First-principles data

crystal; system; method; remark; result
Cu2O(100) with 5.6 bridging OH per nm² (a model of copper's native oxide); reaction O-H* + MoOCl4 → O-MoOCl3* + HCl, 1.43 nm² cell, gas at 10 Pa; transition-state theory on HSE06-D3(BJ)//r²SCAN+rVV10; "r2SCAN+rVV10 missed its lab check on sticking probabilities; a spin crossing wasn't calculated; its electronic state is in doubt; with estimated vibrations"; "log k_b (base 10, backward reaction, s⁻¹) at 250 °C 12.0; log10 of the reaction probability at 250 °C 0.0"
clean Ru(0001) surface; "reaction RuO4 → RuO3* + O* at a full inhibitor layer of 1,3-dimethylimidazol-2-ylidene (bound by IMe → C5H7N2* + ½ H2; 3.8 per nm²), 10 Pa gas pressure, 1.57 nm² cell"; transition-state theory on r²SCAN+rVV10; "not checked against measurements; from a constrained structure, not a true saddle; the inhibitors move aside, over an unknown barrier; the top may be a constrained point on the way into the layer; with estimated vibrations"; "log k_b (base 10, backward reaction, s⁻¹) at 250 °C 6.3; log10 of the reaction probability at 250 °C 0.0"
amorphous SiO2 with 4.1 OH per nm²; "reaction O-H* + Ru(PhEt)(Et-chd) → O-Ru(PhEt)(Et-chd·H)* (Ru(PhEt)(Et-chd) = (1-ethyl-1,4-cyclohexadiene)(ethylbenzene)ruthenium) at a full inhibitor layer of (dimethylamino)trimethylsilane (bound by SiMe3(NMe2) + H* → SiC3H9* + C2H7N; 2.8 per nm²), 1.45 nm² cell, gas at 10 Pa"; transition-state theory on HSE06-D3(BJ)//r²SCAN+rVV10; "not checked against measurements; a higher saddle may lie on the way; a spectator ligand has slipped on or left its metal; an unconfirmed saddle; one patch of a glass that a learned potential made; the slab has a lower form; with estimated vibrations"; log k_b (base 10, backward reaction, s⁻¹) at 250 °C 6.0
NH₂/NH-terminated amorphous Si₃N₄ (4.3 NH₂/nm², 4.3 NH/nm²); reaction N-H* + TiI4 → N-TiI3* + HI, 10 Pa gas pressure, 1.16 nm² cell; transition-state theory on HSE06-D3(BJ)//r²SCAN+rVV10; "r2SCAN+rVV10 missed its lab check on sticking probabilities; its edge-sharing tetrahedra may be unusually reactive; one patch of a glass that a learned potential made; other bonds change too; the adsorbed by-product has given its proton to another atom; the slab has a lower form"; log k_b (base 10, backward reaction, s⁻¹) at 250 °C 4.6